Computed values

Compound	System	Theory	Remark	C_Q(¹¹⁵In) [MHz]
low-density a-InGaZnO4 (ρ = 5.53 g/cm³)	In atom (bonded to 5 O at 2.10 to 2.27 Å), non-defective cell, melt-quench realization 4	HSE06 on r2SCAN geometries	such values missed their lab check, which had only other elements; a learned potential made the glass	271